{"compound": "La4BiSb", "space_group": "Fmm2, No. 42", "method": "PBE", "near-Fermi-level density of states (DOS, window half-width ≈ 0.4 eV) [states/eV per atom]": 1.199}
{"compound": "AlGe2TaO6", "space_group": "Fm-3m, No. 225", "method": "PBEsol", "average electron effective mass [mₑ]": 0.27}
{"compound": "Ta5NbC2N4", "space_group": "Cm, No. 8", "system": "-1.5% uniaxial strain along [001]", "method": "PBE", "calculated electronic band gap [eV]": 0.00}
{"compound": "NbSe2", "system": "ultrathin sheet, +2.4% biaxial strain in its plane", "method": "r2SCAN", "calculated electronic band gap [eV]": 0.00}